Calculated properties

hybrid DFT (HSE06) gives TiSnGe2O8 (Immm) a formation energy referenced to the Cmmm phases of SnGeO<sub>4</sub> and TiGeO<sub>4</sub> of 17.46 meV atom⁻¹.